monoclinic Cs2CaCd2S4 (cesium calcium cadmium sulfide) (C2/m), (010) face, 4.2 Å thick film / r²SCAN+D3(BJ) / ionisation energy 4.4 eV
orthorhombic dibarium silicide (Ba2Si) (Pnma), (001) face, 14.9 Å thick film / WC / ionisation energy 2.0 eV
monoclinic Be2ZnTe3 (beryllium zinc telluride) (Cc), (010) face, 12.2 Å thick film / HISS+SOC / ionisation energy 5.7 eV
CdHgSSe (P3m1), (11-20) surface, 6.3 Å film / DFT (r2SCAN) / ionisation energy 6.0 eV